Computed values

With r²SCAN, we obtain for RhAl₃S₆ (R3̄) a volume of 18 Å³/atom. With HSE06, we obtain for rhombohedral BaBiO₃ (R3̄) (-0.8% uniaxial strain along [0001]) a computed smallest direct gap of 2.098 eV, an energy relative to the unstrained cell of 0.436 meV/atom and a uniaxial stress, positive in tension of -1.071 GPa. Calculations on Ga₂SiSe (I4̄2d) (-1% biaxial strain in the (100) plane) with PBEsol+D3 yield a volume of 23 Å³/atom. Calculations on Ba₂InGa₃ (Cm) with rev-vdW-DF2 yield a density of states within about 0.2 eV of the Fermi level of 0.177 states/eV per atom.